- C18H8N4O2 (#12): r2SCAN+D3(BJ)-ATM (remark: doubtful) electron effective mass 1.48 m_e
- InCs2Cl5 (#123): r2SCAN electron effective mass 0.66 m_e
- wurtzite MgTe: LDA electron effective mass 0.16 m_e
- chalcopyrite GaCuS2, uniaxial strain ∥ [100]: -0.75%: r2SCAN electron effective mass 0.17 m_e [measured: unstrained GaCuS2 (I-42d): electron mass = 0.13 m_e (phase-shift-difference)]
- Li6PO5I (F-43m), +3% biaxial strain in the (001) plane: r2SCAN electron effective mass 0.54 m_e
- RePbF6 (#166): HSE06 electron effective mass 1.05 m_e
- chalcopyrite ZnSiP2 (I-42d), +1.6% biaxial strain in the (001) plane, other dimensions held: HSE06 electron effective mass 0.35 m_e [measured: unstrained ZnSiP2 (I-42d): electron mass = 0.11 m_e]
- TiCu2Ag2S4 (#121): LDA electron effective mass 1.02 m_e
- Ca2OF2 (P-3m1): HSE06 electron effective mass 0.47 m_e
- Hg2Cd2MgS5 (#160), at p = 8 GPa: PBEsol electron effective mass 0.09 m_e
- Rb3CsP2Br10 (#25), at p = 1.5 GPa: HSE06 (remark: doubtful) electron effective mass 0.55 m_e
- Ga2BN3 (#44), at p = 10 GPa: revTPSS electron effective mass 0.28 m_e
- C2H8N2 (P21/c): PBEsol+D3(BJ) electron effective mass 0.66 m_e
- LN-type SnZnO3, uniaxial strain ∥ [1-100]: +3.6%: WC electron effective mass 0.18 m_e
- AgYSrSe3 (#63): PBEsol electron effective mass 0.73 m_e
- Sn2SrRb2S4 (#12), (001) in-plane biaxial strain of -1%: r2SCAN electron effective mass 0.42 m_e
- Ba3As2S8 (#164), (0001) in-plane biaxial strain of -0.75%: mBJ electron effective mass 0.46 m_e
- PbBa2Te3 (#164), (0001) in-plane biaxial strain of -2%: PBEsol electron effective mass 0.43 m_e
- Ag5Se2Cl (#12), (001) in-plane biaxial strain of +2.4%: vdW-DF-C09 electron effective mass 0.20 m_e
- BiF3 (P63/mmc): rSCAN electron effective mass 1.90 m_e
- C2H6Hg (#14), at p = 2 GPa: HSE06+D3 electron effective mass 0.87 m_e
- K4Au2PBi (#38): LAK electron effective mass 0.41 m_e
- PbSi4C5 (Cm): GFN1-xTB (tight binding) electron effective mass 0.39 m_e
- PbIn2Cl2Br2 (#12), (001) in-plane biaxial strain of +2.4%: r2SCAN+rVV10 electron effective mass 0.53 m_e